{"formula": "Pd8PtAs2", "sg": "C2/m", "xc": "DFT-r2SCAN", "N(EF) [per eV per atom]": 0.59}
{"formula": "Nb5RuPt4", "sg": "P4/mmm", "xc": "DFT-r2SCAN", "N(EF) [per eV per atom]": 0.76}
{"formula": "BaPt2Ga", "sg": "R-3m", "xc": "DFT-r2SCAN", "N(EF) [per eV per atom]": 0.44}
{"formula": "YMnRhSi2", "sg": "I-4m2", "xc": "DFT-r2SCAN", "N(EF) [per eV per atom]": 0.34}
{"formula": "Y4Ga2Ge5", "sg": "P2/m", "xc": "DFT-r2SCAN", "N(EF) [per eV per atom]": 0.25}
{"formula": "AgMnS2", "sg": "Cm", "xc": "DFT-r2SCAN", "N(EF) [per eV per atom]": 0.24}
{"formula": "Nb6VW", "sg": "Amm2", "xc": "DFT-r2SCAN", "N(EF) [per eV per atom]": 0.97}
{"formula": "MgNi4Sn5", "sg": "C2/m", "xc": "DFT-r2SCAN", "N(EF) [per eV per atom]": 0.36}
{"formula": "AgIn2Ga", "sg": "Amm2", "xc": "DFT-r2SCAN", "N(EF) [per eV per atom]": 0.37}
{"formula": "VCo5Ir6", "sg": "Immm", "xc": "DFT-r2SCAN", "N(EF) [per eV per atom]": 0.76}
{"formula": "Sc5Ni2Pt", "sg": "I4/mcm", "xc": "DFT-r2SCAN", "N(EF) [per eV per atom]": 1.15}
{"formula": "CrAu5", "sg": "C2/m", "xc": "DFT-r2SCAN", "N(EF) [per eV per atom]": 0.29}